Calculated properties

Within r²SCAN, a Zn atom (bonded to 4 O; 3.94 Å from the defect) at an O vacancy (charge 0; the missing O was bonded to 1 In, 1 Ga and 2 Zn; nearest metals Ga at 1.7 Å, In at 1.8 Å, Zn at 2.5 Å, Zn at 2.6 Å and Ga at 3.4 Å) in a-InGaZnO<sub>4</sub> model prepared by cooling at 270 K/ps (remark: not checked against measurements; a learned potential made the glass; with the core hole its sign may differ) is found to have a Zn 1s binding energy shift in the initial-state approximation, relative to the Zn mean in the pristine film of -0.14 eV and an initial-state zinc 1s core-electron binding energy minus that of the same atom without the defect of 0.08 eV.